vapor-phase conversion of Sn(CH3)Cl3 and Al(CH3)3 into Sn(CH3)2Cl2 and Al(CH3)2Cl by exchange of ligands by transition-state theory with Eckart tunneling on PBE0-D3(BJ)//ωB97X-D3(BJ) (remark: not checked against measurements; overstated, as the saddle lies below the reactants) -> log10 of the bimolecular rate constant in cm³/(molecule·s) at 100 °C (high-pressure limit) -15.7, log10 of the bimolecular rate constant in cm³/(molecule·s) at 200 °C (high-pressure limit) -15.6, log10 of the bimolecular rate constant in cm³/(molecule·s) at 300 °C (high-pressure limit) -15.5, log10 of the bimolecular rate constant in cm³/(molecule·s) at 400 °C (high-pressure limit) -15.4
gas-phase reaction Pt(acac)2 + SiH2I2 → Pt(acac)I + SiH2IOC(CH3)(CHC(CH3)(O)), acac: acetylacetonate by transition-state theory with Eckart tunneling on r²SCAN-D4//ωB97X-D3(BJ) (remark: not checked against measurements; a lower saddle may exist; the pair may be trapped as a complex) -> log10 of the bimolecular rate constant in cm³/(molecule·s) at 100 °C (high-pressure limit) -31.2, log10 of the bimolecular rate constant in cm³/(molecule·s) at 200 °C (high-pressure limit) -27.8, log10 of the bimolecular rate constant in cm³/(molecule·s) at 300 °C (high-pressure limit) -25.6, log10 of the bimolecular rate constant in cm³/(molecule·s) at 400 °C (high-pressure limit) -24.0
gas-phase silylation reaction TaBr5 + Si2Cl6 → Ta(SiCl3)Br4 + SiBrCl3 by transition-state theory with Eckart tunneling on PBE0-D3(BJ)//ωB97X-D3(BJ) (remark: not checked against measurements) -> log10 of the bimolecular rate constant in cm³/(molecule·s) at 100 °C (high-pressure limit) -40.2, log10 of the bimolecular rate constant in cm³/(molecule·s) at 200 °C (high-pressure limit) -35.1, log10 of the bimolecular rate constant in cm³/(molecule·s) at 300 °C (high-pressure limit) -31.8, log10 of the bimolecular rate constant in cm³/(molecule·s) at 400 °C (high-pressure limit) -29.4
the gas-phase ligand exchange Ti(CH3)Br3 + Al(CH3)3 → Ti(CH3)2Br2 + Al(CH3)2Br by transition-state theory with Eckart tunneling on PBE0-D3(BJ)//ωB97X-D3(BJ) (remark: not checked against measurements; a lower saddle may exist; overstated, as the saddle lies below the reactants) -> log10 of the bimolecular rate constant in cm³/(molecule·s) at 100 °C (high-pressure limit) -15.3, log10 of the bimolecular rate constant in cm³/(molecule·s) at 200 °C (high-pressure limit) -15.3, log10 of the bimolecular rate constant in cm³/(molecule·s) at 300 °C (high-pressure limit) -15.3, log10 of the bimolecular rate constant in cm³/(molecule·s) at 400 °C (high-pressure limit) -15.2
gas-phase reaction InCl3 + CH3SH → In(CH3S)Cl2 + HCl by transition-state theory with Eckart tunneling on PBE0-D3(BJ)//ωB97X-D3(BJ) (remark: the same calculation in ωB97M-V missed its lab check on rates) -> log10 of the bimolecular rate constant in cm³/(molecule·s) at 100 °C (high-pressure limit) -12.2, log10 of the bimolecular rate constant in cm³/(molecule·s) at 200 °C (high-pressure limit) -12.4, log10 of the bimolecular rate constant in cm³/(molecule·s) at 300 °C (high-pressure limit) -12.6, log10 of the bimolecular rate constant in cm³/(molecule·s) at 400 °C (high-pressure limit) -12.8
gas-phase reaction of InF3 with CH3C(O)OH to form In(CH3C(O)O)F2 by proton transfer and HF elimination by transition-state theory with Eckart tunneling on CCSD(T)//ωB97X-D3(BJ) (remark: the same calculation in ωB97M-V missed its lab check on rates; in ωB97M-V at 300 °C it's limited by collisions, so only an upper bound; overstated, as the saddle lies below the reactants; its basis overbinds saddles with such heavy atoms, so the barrier is probably too low) -> log10 of the bimolecular rate constant in cm³/(molecule·s) at 100 °C (high-pressure limit) -9.5, log10 of the bimolecular rate constant in cm³/(molecule·s) at 200 °C (high-pressure limit) -9.4, log10 of the bimolecular rate constant in cm³/(molecule·s) at 300 °C (high-pressure limit) -9.4, log10 of the bimolecular rate constant in cm³/(molecule·s) at 400 °C (high-pressure limit) -9.4
protolytic ligand exchange Ta(N(CH3)2)5 + CH3OH → Ta(N(CH3)2)4(CH3O) + HN(CH3)2 in the gas phase by transition-state theory with Eckart tunneling on PW6B95-D3(BJ)//ωB97X-D3(BJ) (remark: the same calculation in ωB97M-V missed its lab check on rates; overstated, as the saddle lies below the reactants) -> log10 of the bimolecular rate constant in cm³/(molecule·s) at 100 °C (high-pressure limit) -13.7, log10 of the bimolecular rate constant in cm³/(molecule·s) at 200 °C (high-pressure limit) -14.1, log10 of the bimolecular rate constant in cm³/(molecule·s) at 300 °C (high-pressure limit) -14.3, log10 of the bimolecular rate constant in cm³/(molecule·s) at 400 °C (high-pressure limit) -14.4
gas-phase protolysis Ir(acac)(CO)2 + CH3SH → Ir(CH3S)(CO)2 + Hacac, Hacac: acetylacetone (enol), acac: acetylacetonate by transition-state theory with Eckart tunneling on PW6B95-D3(BJ)//ωB97X-D3(BJ) (remark: the same calculation in ωB97M-V missed its lab check on rates; in ωB97M-V at 300 °C it's limited by the products' separation, so only an upper bound; part of the path wasn't followed, so the barrier may be higher) -> log10 of the bimolecular rate constant in cm³/(molecule·s) at 100 °C (high-pressure limit) -21.6, log10 of the bimolecular rate constant in cm³/(molecule·s) at 200 °C (high-pressure limit) -18.8, log10 of the bimolecular rate constant in cm³/(molecule·s) at 300 °C (high-pressure limit) -17.4, log10 of the bimolecular rate constant in cm³/(molecule·s) at 400 °C (high-pressure limit) -16.7
vapor-phase conversion of WO2Cl2 and BBr3 into WO2BrCl and BBr2Cl by exchange of ligands by transition-state theory with Eckart tunneling on PW6B95-D3(BJ)//ωB97X-D3(BJ) (remark: not checked against measurements) -> log10 of the bimolecular rate constant in cm³/(molecule·s) at 100 °C (high-pressure limit) -19.8, log10 of the bimolecular rate constant in cm³/(molecule·s) at 200 °C (high-pressure limit) -18.9, log10 of the bimolecular rate constant in cm³/(molecule·s) at 300 °C (high-pressure limit) -18.3, log10 of the bimolecular rate constant in cm³/(molecule·s) at 400 °C (high-pressure limit) -17.8
gas-phase silylation Ni(EtCp)2 + SiH4 → Ni(EtCp)(SiH3) + EtCpH, EtCpH: 1-ethylcyclopentadiene by transition-state theory with Eckart tunneling on PW6B95-D3(BJ)//ωB97X-D3(BJ) (remark: not checked against measurements) -> log10 of the bimolecular rate constant in cm³/(molecule·s) at 100 °C (high-pressure limit) -35.6, log10 of the bimolecular rate constant in cm³/(molecule·s) at 200 °C (high-pressure limit) -30.9, log10 of the bimolecular rate constant in cm³/(molecule·s) at 300 °C (high-pressure limit) -27.8, log10 of the bimolecular rate constant in cm³/(molecule·s) at 400 °C (high-pressure limit) -25.6
gas-phase reaction CH3CH2SH + SiCl(OSiH3)3 → HCl + Si(OSiH3)3(SCH2CH3), second reactant: a molecular model of a chloride; surface modeled: silica by transition-state theory with Eckart tunneling on PBE0-D3(BJ)//ωB97X-D3(BJ) (remark: not checked against measurements) -> log10 of the bimolecular rate constant in cm³/(molecule·s) at 100 °C (high-pressure limit) -30.3, log10 of the bimolecular rate constant in cm³/(molecule·s) at 200 °C (high-pressure limit) -27.4, log10 of the bimolecular rate constant in cm³/(molecule·s) at 300 °C (high-pressure limit) -25.4, log10 of the bimolecular rate constant in cm³/(molecule·s) at 400 °C (high-pressure limit) -24.0
gas-phase oxidative addition Ru(CH3)Cp(CO) + CH3OH → RuH(CH3O)(CH3)Cp(CO) by transition-state theory with Eckart tunneling on PW6B95-D3(BJ)//ωB97X-D3(BJ) (remark: the same calculation in ωB97M-V missed its lab check on rates; may be far slower at low pressure) -> log10 of the bimolecular rate constant in cm³/(molecule·s) at 100 °C (high-pressure limit) -21.0, log10 of the bimolecular rate constant in cm³/(molecule·s) at 200 °C (high-pressure limit) -19.9, log10 of the bimolecular rate constant in cm³/(molecule·s) at 300 °C (high-pressure limit) -19.0, log10 of the bimolecular rate constant in cm³/(molecule·s) at 400 °C (high-pressure limit) -18.4